DFT results

1. adsorbed HBr on unpassivated Si(100) with a p(2×2) buckled-dimer reconstruction, coverage 0.85 per nm², reacted: split into Br (on Si) and H (on Si), 1 Br-H bond opened: RPBE-D3//r2SCAN+rVV10 (remark: the same calculation in r2SCAN+rVV10 missed its lab check) reaction energy for chemisorption from the gas, with reaction at the surface (negative = exothermic) -2.62 eV